Calculations on the A15 triniobium aluminide (100) surface with DFT (r2SCAN) (remark: on the Nb2Al side of (100), next to Nb) yield a kinetic barrier to dissociation of surface-bound H2O with the r2SCAN meta-GGA of 0.28 eV and an energy of the H2O dissociation transition state with the r2SCAN functional of -0.617 eV.